Calculated properties

At the r2SCAN meta-GGA level, a neutral vacant aluminum site (Va_Al) (site 1 of 3) in InAl5As6 (space group R3) (supercell size: 24 atoms, reference: pure elements) shows a defect formation enthalpy ΔH_f of 4.49 eV.
At the HSE06 hybrid DFT level, a neutral vacant yttrium site (Va_Y) in CaYPd6 (space group P-6m2) (supercell size: 48 atoms, reference: pure elements) (remark: doubtful: it includes the strain energy of another functional's geometry) shows a defect formation enthalpy ΔH_f of 5.87 eV.